Sb2SSeI2 in Pm, no. 6, two-dimensional structure, 2-layer
functional: HISS+SOC
electron effective mass m*: 0.29 mₑ

Lu3NbO7 in Cmcm
functional: SevenNet-0 (machine-learned potential)
mean atomic volume: 13 Å³ per atom